formula & symmetry & case & theory & result \\
\hline
(010) FePt3Cu2 surface & Cmmm & 11.7 Å film & GGA-PBEsol & average nearest-neighbour interatomic distance 2.594 angstrom; film thickness measured between the outermost atomic centers 9.673 angstrom; shortest interatomic distance 2.575 angstrom \\
Ga2S5 & I4/m & - & GGA-PBEsol & atomic volume 20.3 Å³/atom \\
Zr3TiS8 & R-3m & sheet, 1 layer & MS-PBEl & electron affinity χ 5.40 eV \\
La2CuAl6Si4 & R-3m & Sr substituting for La, 1 in 8 & PET-MAD-S 1.6 (machine-learned potential) & ΔE_sub 0.59 eV \\